| Crystal | Symmetry | Case | Functional | Remark | Result |
|---|---|---|---|---|---|
| diamond cubic Si | - | interstitial chromium, in the lowest-energy configuration along its migration path | hybrid DFT (HSE06) | the same calculation in r2SCAN missed its lab check | one third of the trace of the isotropic elastic dipole tensor, Tr(P)/3, in the +1 charge state with the Fermi energy at the valence-band edge (positive if the defect expands the lattice) 5.4 eV |
| Cu | Fm-3m | P on Cu's site | RPBE | the same calculation in PBEsol missed its lab check | one third of the trace of the isotropic elastic dipole tensor, Tr(P)/3 (positive if the defect expands the lattice) 0.7 eV |
| fcc Ag | - | substitutional cadmium impurity | DFT (PBEsol) | this method missed its lab check | one third of the trace of the isotropic elastic dipole tensor, Tr(P)/3 (positive if the defect expands the lattice) 2.0 eV |
| rock-salt MgO | - | lithium replacing magnesium, minimum-energy configuration at every charge state | DFT (r2SCAN) | not checked against measurements | one third of the trace of the isotropic elastic dipole tensor, Tr(P)/3, in the -1 charge state with the Fermi energy at the valence-band edge (positive if the defect expands the lattice) 0.1 eV |
| NiSi2 | Fm-3m | Cu on Ni's site | DFT (PBEsol) | not checked against measurements | one third of the trace of the isotropic elastic dipole tensor, Tr(P)/3 (positive if the defect expands the lattice) 4.9 eV |
| C | Fd3̄m | substitutional selenium impurity, minimum-energy configuration at every charge state | hybrid DFT (HSE06) | - | one third of the trace of the isotropic elastic dipole tensor, Tr(P)/3, in the +2 charge state with the Fermi energy at the valence-band edge (positive if the defect expands the lattice) 32.9 eV |
| zinc-blende Si₀.₅Ge₀.₅ | F4̄3m | interstitial zirconium, ordered phase of the alloy, lowest-energy point on the hopping path | DFT (r2SCAN) | not checked against measurements | one third of the trace of the isotropic elastic dipole tensor, Tr(P)/3, in the +1 charge state with the Fermi energy at the valence-band edge (positive if the defect expands the lattice) 10.2 eV |
| cubic ZrN | - | magnesium replacing zirconium | RPBE | not checked against measurements | one third of the trace of the isotropic elastic dipole tensor, Tr(P)/3 (positive if the defect expands the lattice) -3.7 eV |